Simulation summary

Task: estimate the r²SCAN result for the (1 0 1) facet of B11 AgZr (space group P4/nmm) (Zr-terminated, with Ag beneath).
Answer: γ_surf 1.77 J/m2

Task: estimate the r²SCAN result for the (010) surface of Sc8CoCu2 (space group C2/m) (ending in Sc8CoCu2 over Sc8CoCu2).
Answer: γ_surf 1.34 J/m2